{"compound": "GaRaAs", "space_group": "P3m1", "system": "(11-20) surface, 6.5 Å film", "method": "DFT-HSE06", "computed energy band gap [eV]": 0.6}
{"compound": "Al2GaP2Sb", "space_group": "I-4m2", "system": "(100) surface, 6.0 Å film", "method": "DFT (LDA)", "computed energy band gap [eV]": 0.0}
{"compound": "Ti3Ni4", "space_group": "R-3", "system": "Pt substituting for Ti, 1 in 12", "method": "DFT-PBEsol", "electronic density of states near the Fermi level (within about 0.4 eV) [states/eV per atom]": 0.825}
{"compound": "Al2Mg6Sr", "space_group": "P4/mmm", "system": "neutral Mg vacancy (site 1 of 3), 72-atom cell, from the pure elements", "method": "DFT-r2SCAN", "E_f [eV]": 1.0}
{"compound": "ordered In0.5Ga0.5Te", "space_group": "I4/mcm", "system": "(101) surface, 7.8 Å film", "method": "MGGAC", "computed minimum direct band gap [eV]": 0.877}
{"compound": "BiPt2Sb", "space_group": "P-6m2", "system": "neutral interstitial O, 32-atom cell, from the pure elements", "method": "MS-PBEl", "remark": "doubtful: it includes the strain energy of another functional's geometry", "E_f [eV]": 0.3}
{"compound": "Ca3Cu7Mg2", "space_group": "R-3m", "method": "N12", "formation energy per atom [eV/atom]": 0.0}
{"compound": "SnAgMg", "space_group": "F-43m", "system": "(110) surface, 18.2 Å film", "method": "DFT (LDA)", "WF [eV]": 4.5}